Computed values

## amorphous oxide of Ga and Zn in the atomic ratio 5:1, O atom (bonded to 2 Ga and 1 Zn; 3.09 Å from the defect) at interstitial H (charge -1; as H on metal; nearest metals Ga at 1.6 Å, Ga at 2.7 Å, Ga at 3.2 Å, Ga at 3.2 Å and Zn at 3.4 Å)
r²SCAN results
remark: such values missed their lab check; a learned potential made the glass; usually not the lowest form at this charge; includes a lasting rearrangement of the glass
¹⁷O quadrupolar coupling constant C_Q: 6.13 MHz
asymmetry parameter η of the electric field gradient tensor: 0.62

## amorphous oxide of In and Ga in the atomic ratio 1:2, O atom (bonded to 3 Ga at 1.87 to 2.07 Å), pristine, quenched model 4
HSE06 on r2SCAN geometries results
remark: such values missed their lab check; a learned potential made the glass
¹⁷O quadrupolar coupling constant C_Q: 3.76 MHz

## amorphous In-Ga-Zn oxide (In:Ga:Zn = 3:2:1), O atom (bonded to 1 In and 2 Ga; 3.91 Å from the defect) at interstitial H (charge +1; as a hydroxyl; nearest metals Ga at 2.4 Å, Zn at 2.4 Å, Zn at 2.6 Å, In at 2.6 Å and In at 2.7 Å)
r²SCAN results
remark: such values missed their lab check; a learned potential made the glass
¹⁷O quadrupolar coupling constant C_Q: 4.51 MHz
asymmetry parameter η of the electric field gradient tensor: 0.37

## amorphous oxide of In and Zn in the atomic ratio 1:5, O atom (bonded to 1 In and 3 Zn; 2.83 Å from the defect) at an O vacancy (charge 0; the missing O was bonded to 1 In and 3 Zn; nearest metals Zn at 1.7 Å, Zn at 1.7 Å, Zn at 1.7 Å, In at 2.5 Å and In at 3.4 Å)
HSE06 on r2SCAN geometries results
remark: such values missed their lab check; a learned potential made the glass
¹⁷O quadrupolar coupling constant C_Q: 0.98 MHz

## amorphous Ga₂O₃ (a-Ga₂O₃), O atom (bonded to 3 Ga; 4.00 Å from the defect) (the higher in coupling of 2 such) at interstitial H (charge -1; as a hydroxyl; nearest metals Ga at 2.4 Å, Ga at 2.6 Å, Ga at 3.0 Å, Ga at 3.4 Å and Ga at 3.4 Å)
LAK on r2SCAN geometries results
remark: such values missed their lab check; a learned potential made the glass; metals trap two of the electrons; includes a lasting rearrangement of the glass
¹⁷O quadrupolar coupling constant C_Q: 5.81 MHz

## amorphous Ga-Zn oxide (Ga:Zn = 1:2), O atom (bonded to 1 Ga and 2 Zn; 3.15 Å from the defect) at an O vacancy with one H 2.1 Å away (charge +1; as H on metal; the missing O was bonded to 3 Ga; the metals nearest to the vacant site are Ga at 1.9 Å, Ga at 2.2 Å, Ga at 2.4 Å, Zn at 2.6 Å and Zn at 2.7 Å)
r²SCAN results
remark: such values missed their lab check; a learned potential made the glass; the sign means little, as η is near 1
¹⁷O quadrupolar coupling constant C_Q: 5.25 MHz
asymmetry parameter η of the electric field gradient tensor: 0.93

## amorphous oxide of In and Zn in the atomic ratio 5:1, O atom (bonded to 2 In and 1 Zn; to 3 In and 1 Zn without the defect; 3.43 Å from the defect) at an O vacancy holding one H (charge -1; as H on metal; the missing O was bonded to 4 In; nearest metals In at 2.0 Å, In at 2.2 Å, In at 2.3 Å, In at 2.4 Å and Zn at 3.3 Å)
r²SCAN results
remark: such values missed their lab check; a learned potential made the glass; it may ionize in a larger cell; metals trap two of the electrons, and in HSE06 such forms are almost never as stable as charge +1
¹⁷O quadrupolar coupling constant C_Q: 4.27 MHz
asymmetry parameter η of the electric field gradient tensor: 0.61

## non-crystalline In–Ga–Zn oxide with [In]:[Ga]:[Zn] = 2:1:3, O atom (bonded to 4 Zn; 3.23 Å from the defect) at an O vacancy with one H 3.6 Å away (charge -1; as H on metal; the missing O was bonded to 1 In, 2 Ga and 1 Zn; the metals nearest to the vacant site are Ga at 1.3 Å, In at 1.7 Å, Zn at 2.7 Å, Ga at 3.1 Å and Zn at 3.3 Å)
HSE06 on r2SCAN geometries results
remark: such values missed their lab check; a learned potential made the glass; metals trap two of the electrons, and in HSE06 such forms are almost never as stable as charge +1
¹⁷O quadrupolar coupling constant C_Q: 2.57 MHz

## non-crystalline In–Ga–Zn oxide with [In]:[Ga]:[Zn] = 2:3:1, O atom (bonded to 1 In and 2 Ga; 3.41 Å from the defect) at an O vacancy (charge 0; the missing O was bonded to 1 In, 2 Ga and 1 Zn; nearest metals In at 1.6 Å, Ga at 1.7 Å, Ga at 2.3 Å, Zn at 2.8 Å and Ga at 3.4 Å)
r²SCAN results
remark: such values missed their lab check; a learned potential made the glass
¹⁷O quadrupolar coupling constant C_Q: 4.84 MHz
asymmetry parameter η of the electric field gradient tensor: 0.63

## non-crystalline In–Ga–Zn oxide with [In]:[Ga]:[Zn] = 1:1:2, O atom (bonded to 1 In and 3 Zn; 2.78 Å from the defect) at an O vacancy holding two H (charge 0; as two H on metals; the missing O was bonded to 2 In and 2 Zn; nearest metals Zn at 1.8 Å, In at 2.2 Å, In at 2.4 Å, Zn at 2.6 Å and Ga at 3.3 Å)
r²SCAN results
remark: such values missed their lab check; a learned potential made the glass
¹⁷O quadrupolar coupling constant C_Q: 3.00 MHz
asymmetry parameter η of the electric field gradient tensor: 0.25

## amorphous oxide of Ga and Zn in the atomic ratio 2:1, O atom (neighbours Ga at 1.82 Å (which has 4 O), Ga at 1.83 Å (4 O), Zn at 2.02 Å (4 O); 2.28 Å from the defect) at an O vacancy (charge +2; the missing O was bonded to 3 Ga; nearest metals Ga at 2.3 Å, Ga at 2.4 Å, Ga at 2.7 Å, Zn at 2.9 Å and Ga at 3.1 Å)
HSE06 on r2SCAN geometries results
remark: such values missed their lab check; a learned potential made the glass; includes a lasting rearrangement of the glass
¹⁷O quadrupolar coupling constant C_Q: 5.69 MHz
asymmetry parameter η of the electric field gradient tensor: 0.76

## amorphous oxide of Ga and Zn in the atomic ratio 1:1, O atom (bonded to 2 Ga and 1 Zn; 2.90 Å from the defect) at interstitial H (charge -1; as H on metal; nearest metals Zn at 1.6 Å, Zn at 1.8 Å, Ga at 2.8 Å, Zn at 2.9 Å and Zn at 2.9 Å)
r²SCAN results
remark: such values missed their lab check; a learned potential made the glass; usually not the lowest form at this charge
¹⁷O quadrupolar coupling constant C_Q: 4.66 MHz
asymmetry parameter η of the electric field gradient tensor: 0.46

## amorphous oxide of In and Ga in the atomic ratio 3:1, O atom (bonded to 1 In and 2 Ga; 3.60 Å from the defect) at an O vacancy (charge +2; the missing O was bonded to 2 In and 2 Ga; nearest metals Ga at 2.0 Å, Ga at 2.1 Å, In at 2.6 Å, In at 2.7 Å and In at 3.6 Å)
r²SCAN results
remark: such values missed their lab check; a learned potential made the glass
¹⁷O quadrupolar coupling constant C_Q: 2.99 MHz
asymmetry parameter η of the electric field gradient tensor: 0.55

## amorphous In-Ga-Zn oxide (In:Ga:Zn = 4:1:1), O atom (bonded to 4 In; 3.24 Å from the defect) at an O vacancy (charge +2; the missing O was bonded to 4 In; nearest metals In at 2.2 Å, In at 2.4 Å, In at 2.5 Å, In at 2.7 Å and In at 3.6 Å)
LAK on r2SCAN geometries results
remark: such values missed their lab check; a learned potential made the glass
¹⁷O quadrupolar coupling constant C_Q: -2.36 MHz

## amorphous oxide of In and Ga in the atomic ratio 2:1, O atom (bonded to 2 In and 1 Ga; 3.98 Å from the defect) at interstitial H (charge -1; as H on metal; nearest metals In at 1.8 Å, In at 2.0 Å, In at 3.0 Å, In at 3.4 Å and Ga at 3.5 Å)
r²SCAN results
remark: such values missed their lab check; a learned potential made the glass; usually not the lowest form at this charge; includes a lasting rearrangement of the glass
¹⁷O quadrupolar coupling constant C_Q: 5.77 MHz
asymmetry parameter η of the electric field gradient tensor: 0.67

## non-crystalline In–Ga–Zn oxide with [In]:[Ga]:[Zn] = 5:1:6, O atom (bonded to 2 In, 1 Ga and 1 Zn; 3.47 Å from the defect) at an O vacancy (charge 0; the missing O was bonded to 2 In and 1 Ga; nearest metals In at 1.6 Å, Ga at 1.7 Å, In at 2.4 Å, Zn at 3.3 Å and In at 3.6 Å)
HSE06 on r2SCAN geometries results
remark: such values missed their lab check; a learned potential made the glass; it may ionize in a larger cell
¹⁷O quadrupolar coupling constant C_Q: 1.98 MHz

## non-crystalline In–Ga–Zn oxide with [In]:[Ga]:[Zn] = 1:3:6, O atom (bonded to 1 In, 1 Ga and 2 Zn; 3.46 Å from the defect) at an O vacancy with one H 4.0 Å away (charge -1; as H on metal; the missing O was bonded to 2 Ga and 2 Zn; the metals nearest to the vacant site are Ga at 1.3 Å, Zn at 1.8 Å, Zn at 2.0 Å, Zn at 3.1 Å and Ga at 3.6 Å)
r²SCAN results
remark: such values missed their lab check; a learned potential made the glass; metals trap two of the electrons, and in HSE06 such forms are almost never as stable as charge +1; includes a lasting rearrangement of the glass; the sign means little, as η is near 1
¹⁷O quadrupolar coupling constant C_Q: -1.05 MHz
asymmetry parameter η of the electric field gradient tensor: 0.95

## amorphous oxide of In and Ga in the atomic ratio 1:5, O atom (bonded to 1 In and 2 Ga at 1.82 to 2.11 Å) (the higher in coupling of 2 such), pristine, quenched model 6
HSE06 on r2SCAN geometries results
remark: such values missed their lab check; a learned potential made the glass
¹⁷O quadrupolar coupling constant C_Q: 5.28 MHz

## InGaZnO₄ quenched into the amorphous state at 270 K ps⁻¹, O atom (bonded to 2 In, 1 Ga and 1 Zn; 3.76 Å from the defect) at an O vacancy with one H 2.1 Å away (charge -1; as H on metal; the missing O was bonded to 1 Ga and 3 Zn; the metals nearest to the vacant site are Ga at 1.7 Å, Zn at 1.8 Å, Zn at 2.0 Å, Zn at 2.6 Å and Zn at 2.7 Å)
HSE06 on r2SCAN geometries results
remark: such values missed their lab check; a learned potential made the glass; it may ionize in a larger cell; metals trap two of the electrons, and in HSE06 such forms are almost never as stable as charge +1; includes a lasting rearrangement of the glass
¹⁷O quadrupolar coupling constant C_Q: 2.30 MHz

## amorphous oxide of In and Zn in the atomic ratio 1:2, O atom (bonded to 1 In and 3 Zn; 3.12 Å from the defect) at an O vacancy holding one H (charge +1; as H on metal; the missing O was bonded to 5 Zn; nearest metals Zn at 1.9 Å, Zn at 2.0 Å, Zn at 2.1 Å, Zn at 2.4 Å and Zn at 2.5 Å)
LAK on r2SCAN geometries results
remark: such values missed their lab check; a learned potential made the glass
¹⁷O quadrupolar coupling constant C_Q: 2.84 MHz

## non-crystalline In–Ga–Zn oxide with [In]:[Ga]:[Zn] = 1:3:2, O atom (bonded to 2 Ga and 1 Zn; 3.09 Å from the defect) at interstitial H (charge +1; as a hydroxyl; nearest metals Zn at 2.3 Å, In at 2.6 Å, Ga at 2.8 Å, Zn at 2.9 Å and Ga at 2.9 Å)
r²SCAN results
remark: such values missed their lab check; a learned potential made the glass; includes a lasting rearrangement of the glass; the sign means little, as η is near 1
¹⁷O quadrupolar coupling constant C_Q: -3.73 MHz
asymmetry parameter η of the electric field gradient tensor: 0.92

## amorphous oxide of In and Ga in the atomic ratio 1:1, O atom (neighbours Ga at 1.93 Å (which has 3 O), Ga at 1.93 Å (6 O), In at 2.19 Å (6 O); 3.29 Å from the defect) at an O vacancy with one H 3.2 Å away (charge -1; as H on metal; the missing O was bonded to 3 In and 1 Ga; the metals nearest to the vacant site are Ga at 1.7 Å, In at 1.8 Å, In at 2.5 Å, Ga at 3.6 Å and Ga at 3.7 Å)
LAK on r2SCAN geometries results
remark: such values missed their lab check; a learned potential made the glass; metals trap two of the electrons, and in HSE06 such forms are almost never as stable as charge +1
¹⁷O quadrupolar coupling constant C_Q: -2.17 MHz
asymmetry parameter η of the electric field gradient tensor: 0.81

## amorphous oxide of Ga and Zn in the atomic ratio 1:5, O atom (bonded to 1 Ga and 2 Zn; to 1 Ga and 3 Zn without the defect; 2.82 Å from the defect) at an O vacancy holding two H (charge 0; as two H on metals; the missing O was bonded to 1 Ga and 3 Zn; nearest metals Ga at 1.8 Å, Zn at 2.0 Å, Zn at 2.7 Å, Zn at 2.8 Å and Zn at 3.1 Å)
HSE06 on r2SCAN geometries results
remark: such values missed their lab check; a learned potential made the glass
¹⁷O quadrupolar coupling constant C_Q: 2.29 MHz

## non-crystalline In–Ga–Zn oxide with [In]:[Ga]:[Zn] = 3:1:1, O atom (bonded to 3 In and 1 Ga; 3.11 Å from the defect) at an O vacancy (charge 0; the missing O was bonded to 1 In and 2 Ga; nearest metals In at 1.5 Å, Ga at 1.6 Å, Ga at 2.4 Å, Zn at 2.7 Å and In at 3.4 Å)
r²SCAN results
remark: such values missed their lab check; a learned potential made the glass
¹⁷O quadrupolar coupling constant C_Q: 3.66 MHz
asymmetry parameter η of the electric field gradient tensor: 0.54

## amorphous In-Ga-Zn oxide (In:Ga:Zn = 2:1:2), O atom (bonded to 3 In; 3.89 Å from the defect) at an O vacancy with one H 3.2 Å away (charge -1; as H on metal; the missing O was bonded to 1 In, 1 Ga and 2 Zn; the metals nearest to the vacant site are Ga at 1.5 Å, In at 1.9 Å, Zn at 2.2 Å, In at 3.0 Å and In at 3.6 Å)
LAK on r2SCAN geometries results
remark: such values missed their lab check; a learned potential made the glass; metals trap two of the electrons, and in HSE06 such forms are almost never as stable as charge +1
¹⁷O quadrupolar coupling constant C_Q: 4.40 MHz

## non-crystalline In–Ga–Zn oxide with [In]:[Ga]:[Zn] = 1:4:1, O atom (neighbours Ga at 1.86 Å (which has 5 O), Zn at 1.96 Å (4 O), Ga at 1.98 Å (5 O), Ga at 2.22 Å (4 O); 2.44 Å from the defect) at interstitial H (charge -1; as H on metal; nearest metals Ga at 1.6 Å, Zn at 2.4 Å, Ga at 2.8 Å, Zn at 2.9 Å and Ga at 3.0 Å)
LAK on r2SCAN geometries results
remark: such values missed their lab check; a learned potential made the glass; usually not the lowest form at this charge
¹⁷O quadrupolar coupling constant C_Q: 2.70 MHz
asymmetry parameter η of the electric field gradient tensor: 0.82

## amorphous In-Ga-Zn oxide (In:Ga:Zn = 1:1:4), O atom (bonded to 1 In, 1 Ga and 1 Zn at 1.86 to 2.03 Å), defect-free, quenched sample 5
r²SCAN results
remark: such values missed their lab check; a learned potential made the glass
¹⁷O quadrupolar coupling constant C_Q: 4.56 MHz
asymmetry parameter η of the electric field gradient tensor: 0.46

## amorphous oxide of In and Zn in the atomic ratio 2:1, O atom (bonded to 4 In; 3.90 Å from the defect) at interstitial H (charge -1; as H on metal; nearest metals In at 1.8 Å, Zn at 2.2 Å, Zn at 2.5 Å, In at 2.7 Å and In at 3.0 Å)
HSE06 on r2SCAN geometries results
remark: such values missed their lab check; a learned potential made the glass; usually not the lowest form at this charge; includes a lasting rearrangement of the glass
¹⁷O quadrupolar coupling constant C_Q: 1.88 MHz

## amorphous In₂O₃ (a-In₂O₃), O atom (neighbours In at 2.11 Å (which has 5 O), In at 2.14 Å (5 O), In at 2.33 Å (6 O), In at 2.39 Å (6 O); 2.53 Å from the defect) at an O vacancy (charge +2; the missing O was bonded to 3 In; nearest metals In at 2.3 Å, In at 2.3 Å, In at 2.6 Å, In at 3.0 Å and In at 3.5 Å)
r²SCAN results
remark: such values missed their lab check; a learned potential made the glass; includes a lasting rearrangement of the glass
¹⁷O quadrupolar coupling constant C_Q: 4.08 MHz
asymmetry parameter η of the electric field gradient tensor: 0.35